bixbyite indium sesquioxide (Ia-3, #206), Ar(i) center by DD-RSH-CAM (remark: this charge state isn't settled) => d_NN(Ar–O) at q = +3 2.44 angstrom, d_NN(Ar–O) at q = +1 2.48 angstrom, d_NN(Ar–O) at q = 0 2.52 angstrom
dissociative electron capture by gaseous SnF3(NH2) to form the SnF3⁻ anion and neutral NH2 by CCSD(T)//ωB97X-D3(BJ) (remark: not checked against measurements) => thermodynamic threshold energy at 0 K -0.96 eV
the gas-phase reaction TiCp2Cl2 + H2 → TiCpHCl2 + CpH by transition-state theory on PBE0-D3(BJ) (remark: not checked against measurements) => log10 k_eff (s⁻¹) per molecule at 100 Pa co-reactant pressure and 200 °C -14.2, log10 k_eff (s⁻¹) per molecule at 100 Pa co-reactant pressure and 300 °C -11.0, log10 k_eff (s⁻¹) per molecule at 100 Pa co-reactant pressure and 400 °C -8.7
short-circuited Pd(001)/KNbO3(001)/Pd(001) capacitor with a tetragonal P4mm film, 16 cation planes thick, ending in NbO2 below and KO above, fcc Pd strained to fit the film, abrupt single-domain model by r2SCAN+rVV10 (remark: not checked against measurements) => electrode ε_2 (lower principal value, matched to film, tensile +) 1.8 %, electrode ε_1 (higher principal value, matched to film, tensile +) 1.8 %